We ran rev-vdW-DF2 on substitutional Rh at a top-layer Al site of the Al-terminated γ-TiAl(110) surface (4-atom cell indexing) (remark: this method missed its lab check on pure metals) and found that its substitutional energy of Rh at the Al site (μ_Rh and μ_Al from the pure solids) is -0.45 eV and its segregation energy relative to the equivalent site 5.5 Å below the surface (negative if this site is favored) is 0.14 eV.
When gaseous Co(C2Me2)(CO)2(NO) (name: (2-butyne)dicarbonyl(nitrosyl)cobalt) is calculated with binary-encounter-Bethe (BEB) theory on G0W0 levels//ωB97X-D3(BJ) (remark: not checked against measurements; spin-contaminated), the total ionisation cross section σ_ion for 8 eV electrons is 0.0421 Å², the total ionisation cross section σ_ion for 10 eV electrons is 0.622 Å², the total ionisation cross section σ_ion for 12 eV electrons is 1.50 Å², the total ionisation cross section σ_ion for 15 eV electrons is 2.85 Å², the total ionisation cross section σ_ion for 20 eV electrons is 7.06 Å² and the total ionisation cross section σ_ion for 30 eV electrons is 14.1 Å².
When the reaction O-H* + MoO2Cl2 → O-MoO2Cl* + HCl (first ligand exchange) on hydroxylated monoclinic ZrO2(-111), with 2.3 terminal OH, 2.3 bridging OH and 2.3 H2O per nm² (1.33 nm² cell) is calculated with HSE06-D3(BJ)//r2SCAN+rVV10, the calculated thin-slab band gap with surface states for the starting surface is 5.58 eV, the vacuum-aligned highest occupied eigenvalue of the initial slab is -7.37 eV and the pre-reaction slab LUMO (vs. vacuum) is -1.79 eV.
When acetylacetone (enol) adsorbed on Ge(111), with one Cl on each top Ge atom (molecularly adsorbed at 0.80 per nm²) is calculated with HSE06-D3//r2SCAN+rVV10 (remark: not checked against measurements), the E_slab+ads − E_slab − E_ads,free is -0.41 eV.